crystal; symmetry; theory; remark; heat of formation [eV per atom]
Ni6TaGeSi; #174; MACE-MPA-0 (machine-learned potential); -; -0.28
ordered ZnSe0.5Te0.5; #31; DFT (PBEsol); -; -0.51
SnGeSeS3; P1; DFT (PBE); -; -0.28
Ta2Be; I4/mcm; LAK; doubtful: it includes the strain energy of another functional's geometry; -0.20